revPBE+D3(BJ) gives Mg4TeO7 (F-43m) a calculated band-gap energy of 0.62 eV.
DFT-r2SCAN predicts that Cs2LiInCl6 (R-3m) ((0001) biaxial strain, ε∥ = +1.6%, ε⊥ = 0) has an electron band mass of 0.84 m_0.
PBE0@PBE predicts that HfSSe (Pm) (-1% biaxial strain in the (001) plane) (remark: doubtful: the smearing may have much effect on the result) has a calculated band-gap energy of 1.53 eV.
DFT-PBEsol predicts that SnSi4Ge5 (R3m) (under biaxial strain of -1.5% in the (0001) plane) has a lattice strain Δd/d0 of the (0001) planes of 0.733 %.